Calculated properties

r2SCAN gives the (11-20) surface of YBi3O6 (R-3) an ionization energy of 5.0 eV. r2SCAN+rVV10 predicts that the (0 1 0) Hg₄SiSe₆ surface (Cc) has an ionization energy of 5.8 eV. r2SCAN+rVV10 gives the (0 1 0) BiNbO₄ surface (Pnna) an ionization energy of 5.6 eV. r2SCAN gives the (0 0 1) CuAu-ordered CuInTe₂ surface (P4̄m2) an ionization energy of 4.8 eV. r2SCAN predicts that the (1 0 0) HgIn₂O₄ surface (Fd3̄m) has an ionization energy of 6.0 eV. r2SCAN gives the (10-11) surface of SrZn2N2 (P-3m1) an ionization energy of 3.0 eV. r2SCAN predicts that the (1 1 0) LiMgSbO₄ surface (Imma) has an ionization energy of 6.6 eV. r2SCAN+rVV10 predicts that the (1 1 0) RbAlTe₂ surface (I4/mcm) has an ionization energy of 3.2 eV. r2SCAN+D4 gives the (2 1 0) La₂ZnO₄ surface (Pnma) an ionization energy of 5.0 eV. r2SCAN predicts that the (100) surface of Ag2GeSeS2 (Cmc21) has an ionization energy of 5.7 eV. r2SCAN predicts that the (1 0 0) Cs₃BiSe₃ surface (P2₁3) has an ionization energy of 4.0 eV. r2SCAN+rVV10 gives the (0 1 0) CsLaZnTe₃ surface (Cmcm) an ionization energy of 3.4 eV.